pristine (001) facet of m-HfO2, O atom (bonded to C and Si, and to 2 Hf of the surface) of intact adsorbed Si(OEt)4, coverage 0.95 per nm² by r²SCAN ΔSCF on r²SCAN+rVV10 geometries (remark: its lab check passed, but had no case like this; the surface is metastable, as it has a lower form; partly dissociated, with a bond stretched by over 18%; at best metastable, as a reacted form is lower) => BE(O 1s) relative to E_vac of the surface prior to adsorption (single-line experimental calibration) 537.61 eV, O 1s core-level shift with respect to the substrate line 1.57 eV, initial-state O 1s chemical shift referenced to the substrate signal 1.03 eV, core-hole screening contribution to the O 1s BE shift relative to the substrate signal 0.54 eV
fluorine in-diffusion at the Ni-terminated δ-Ni2Si(100) surface, axes b < a < c, the most weakly bound atom of an adsorbed layer of 9.6 F atoms/nm² (5 per cell), with the others left on the surface, from its most stable site on the surface to that up to 2.15 Å deep by rev-vdW-DF2 (remark: not checked against measurements; the layer reconstructs the surface, and other reconstructions may be lower; metastable, as a structure with another adatom moved lies lower; the saddle leads to a state with another adatom moved) => ZPE-uncorrected overall barrier 2.64 eV, zero-point vibrational energy (ZPVE) correction to the barrier height -0.03 eV, kinetic prefactor (300 °C) 6.2e+12 s⁻¹
the reaction Cu(dmap)2(g) + [Al(N(CH3)2)3]2(g) → Cu(s) + 2 Al(N(CH3)2)2(dmap)(g) + 2 CH3NCH2(g) + H2(g), dmap: 1-dimethylamino-2-propoxide by ωB97M-V with measured sublimation enthalpies (remark: this method missed its lab check) => ΔrH(298 K) 0.24 eV
niobium diboride (NbB2) [P6/mmm, hexagonal], interstitial Zn by r²SCAN (remark: not checked against measurements; the ideal crystal is unstable in this method; it pushes an atom of B off its site) => E_sol(Zn) vs. bulk Zn 7.37 eV
pre-reaction complex of the gas-phase oxidative addition NiCl2 + GeH4 → NiH(GeH3)Cl2, triplet by PBE0-D3(BJ)//ωB97X-D3(BJ) (remark: not checked against measurements) => enthalpy relative to the separated reactants at 298 K -30.7 kJ/mol
Ta-terminated (0001) face of θ-TaN, ordered monolayer of the thiol C6H6S (R-SH → RS* + ½ H2, R = phenyl), 4.48 molecules per nm², 2 per cell by rev-vdW-DF2 (remark: this kind of calculation missed its lab check; a ring has leant over, and binds through its carbons) => monolayer height, measured from the uncoated surface's highest atom to the molecules' highest atom with H omitted 4.3 Å
initially unpassivated NiAl(110) with nitrogen adsorbed to an areal density of 13.0 atoms/nm², 0.92 nm² cell by r²SCAN+rVV10 (remark: a rebuilt layer, which a real surface needn't reach; its electronic state is in doubt; r2SCAN+rVV10's magnetism here may be an artefact; this method missed its lab check on level shifts) => work function change relative to the unmodified surface -0.73 eV
bare (0001)-oriented ruthenium surface, C atom (bonded to N and 3 C; C-N 1.47 Å, C-C 1.53 Å) of intact adsorbed Mo(NtBu)2(NMe2)2, coverage 0.63 per nm² by r²SCAN ΔSCF on r²SCAN+rVV10 geometries (remark: its lab check passed, but had no case like this; partly dissociated, with a bond stretched by over 18%) => C 1s binding energy (referenced to the Fermi level, calibrated to one measured line) 286.01 eV
amorphous phase of In-Ga-Zn-O with 2:3:1 cation stoichiometry, In atom (bonded to 5 O; 2.57 Å from the defect) at interstitial H (charge -1; as H on metal; nearest metals In at 1.8 Å, Zn at 1.9 Å, Ga at 2.3 Å, In at 2.6 Å and In at 3.5 Å) by r²SCAN (remark: not checked against measurements; a learned potential made the glass; usually not the lowest form at this charge; includes a lasting rearrangement of the glass; without the cell's charged background, about 0.2 eV higher per unit of positive charge; with the core hole its sign may differ) => ΔEB(In 1s, initial state) with respect to the pristine-film In average 0.23 eV, initial-state In 1s core-level shift (CLS) from the same atom's binding energy in the pristine structure 0.17 eV
amorphous phase of In-Ga-Zn-O with 1:1:2 cation stoichiometry, O atom (bonded to 1 In and 3 Zn; 2.62 Å from the defect) at an O vacancy holding one H (charge -1; as H on metal; the missing O was bonded to 2 In and 2 Zn; nearest metals Zn at 1.7 Å, Zn at 2.0 Å, In at 2.1 Å, In at 2.1 Å and In at 3.1 Å) by r²SCAN (remark: such values missed their lab check; a learned potential made the glass; it may ionize in a larger cell; metals trap two of the electrons, and in HSE06 such forms are almost never as stable as charge +1) => ¹⁷O quadrupolar coupling constant C_Q 1.23 MHz, ηQ 0.42
initially unpassivated rhodium (111) surface with iodine adsorbed to an areal density of 4.0 atoms/nm², removal of one surface atom as Rh(g), 0.75 nm² cell by r²SCAN+rVV10 (remark: not checked against measurements; an upper bound; r2SCAN+rVV10's magnetism here may be an artefact) => E_rem, lowest value among the sites found, any ligands sourced from the surface 6.96 eV
a bilayer of boron phosphide on WSSe (S-W-Se from the bottom) in AbA Bc stacking, sites lettered from the bottom, anions in capitals, strained to a common lattice by r²SCAN+rVV10 (remark: not checked against measurements) => absolute K-point VBM position (referenced to the vacuum above) -5.251 eV, wavefunction weight on layer 1 from the bottom at the valence band edge Ev 98 %, wavefunction weight on layer 2 from the bottom at the valence band edge Ev 2 %, CBM at K vs. vacuum (top surface) -4.280 eV, wavefunction weight on layer 1 from the bottom at the conduction band edge Ec 10 %, wavefunction weight on layer 2 from the bottom at the conduction band edge Ec 90 %